Calculated properties

formula & symmetry & case & functional & computed band gap E$_g$ [eV] & measured \\
\hline
AlGa$_2$N$_2$P & Imm2 & +1.5% equibiaxial strain in (100), other strain components zero & HSE & 0.85 & - \\
InGaPAs & R3m & -3% biaxial strain in the (0001) plane & HSE & 0.86 & - \\
zirconium tin oxide ZrSnO$_4$ & I4$_1$/amd & - & HSE & 4.43 & - \\
2H-WTe2 & P63/mmc & +2% uniaxial strain along [0001] & HSE & 1.28 & WTe2 (1T', 6-layer polytype): band gap 0.06 eV (quantum spin Hall monolayer on bilayer graphene/6H-SiC, scanning tunneling spectroscopy) \\